First-principles data

Formula	Case	Functional	Remark	Shortest bond length O-Zn [Å]	Longest bond length O-Zn [Å]	Bond length O-Zn (to the adsorbate) [Å]
hydroxylated wurtzite ZnO(0001) surface with 5.6 OH per nm² in bridge sites	surface O atom (bonded to 3 Zn, and to Zn of the adsorbate; level with the adsorbate-free surface's top heavy atom) beside the adsorbed product of the step O-H* + ZnEt2 → O-ZnEt* + C2H6, coverage 0.92 per nm²	r2SCAN+rVV10	the slab has an unscreened polarization field; the product may have lower forms	2.02	2.19	1.87